Calculated properties

Nb2Cu2B [R-3m] | r2SCAN | net magnetization 0.00 Bohr magnetons per atom
Sc2BC2F [Pnma] | r2SCAN | formation energy from the elements -1.35 eV atom⁻¹
InSn2Bi [Pmmn] | r²SCAN+rVV10 | bulk modulus B 40 GPa
Ti3MnFe2N [F-43m] | r2SCAN | bulk modulus B 164 GPa